DFT results

Q: What does HSE give for uranium zirconium nitride (UZrN2) in R-3m, No. 166?
A: The calculated density is 11.27 g/cm^3.

Q: What does r²SCAN give for barium copper selenide (BaCu2Se2) in I4/mmm, No. 139 (spin-paired calculation)?
A: The bulk modulus B is 62 GPa.

Q: What does r²SCAN give for lithium copper germanide (LiCuGe) in P-4m2, No. 115?
A: The computed electronic band gap is 0.00 eV.

Task: estimate the r2SCAN+U result for MnFeO3 in Pna21.
Answer: calculated density 5.30 g/cm^3 and energy relative to competing phases 80 meV/atom
In experiments on MnFeO3 (bixbyite, Ia-3), the density is 4.945 g/cm³.

Q: What does r2SCAN+U give for VO(OH) in Pc?
A: The computed electronic band gap is 0.98 eV.

Q: What does r²SCAN give for KLaVO4 in P4/nmm?
A: The calculated density is 5.02 g/cm^3, the energy relative to competing phases is 29 meV/atom and the E_coh per atom is 5.94 eV atom⁻¹.

Task: estimate the r²SCAN result for hafnium vanadium arsenide (HfVAs) in P4/nmm, No. 129.
Answer: calculated density 10.44 g/cm^3, energy relative to competing phases 26 meV/atom, E_coh per atom 5.49 eV atom⁻¹ and density of states at the Fermi level 0.59 per eV per atom

Task: estimate the r2SCAN+rVV10 result for ordered Cs0.5Rb1.5Se in Pmc21, No. 26.
Answer: V/N 38.9 A^3/atom

Q: What does r2SCAN+U give for Na2Fe2MoO5 in C2?
A: The calculated density is 5.09 g/cm^3 and the energy relative to competing phases is 22 meV/atom.

Q: What does HSE give for niobium vanadium oxide (NbVO5) in P4/nmm, No. 129?
A: The computed Eg^dir is 3.08 eV.

Q: What does r²SCAN give for the Co-Ni-Be compound Co2Ni2Be in I4/mmm, No. 139?
A: The calculated density is 8.18 g/cm^3, the energy relative to competing phases is 37 meV/atom, the E_coh per atom is 4.67 eV atom⁻¹ and the density of states at the Fermi level is 0.53 per eV per atom.

Q: What does r2SCAN+D3 give for BiAuSCl2 in Cmcm, No. 63?
A: The net spin moment is 0.00 μ_B/atom.